First-principles data

- Ir2 Ti1 W1 Y1 in I-4m2: DFT-r2SCAN mass density 12.13 g cm⁻³, ⟨d<sub>NN</sub>⟩ 2.676 angstrom, cell parameter a 4.312 angstrom, unit-cell parameter c 10.38 angstrom, average W-site bond length (4 nearest neighbors) 2.516 angstrom